Q: What does DFT-LDA give for Ca4MgS5 (Immm) (remark: doubtful: it includes the strain energy of another functional's geometry)?
A: The enthalpy of formation is -2.16 eV/atom.

Task: estimate the DFT (r2SCAN) result for Zr4MoGe3 (I4/mcm).
Answer: enthalpy of formation -0.76 eV/atom

Q: What does r2SCAN+D3(BJ)-ATM give for In2Al2Te5S (Cm)?
A: The enthalpy of formation is -0.52 eV/atom.

Q: What does r2SCAN+D3(BJ) give for ZrSn3Se6Te2 (P1) (remark: doubtful: it includes the strain energy of another functional's geometry)?
A: The enthalpy of formation is -0.56 eV/atom.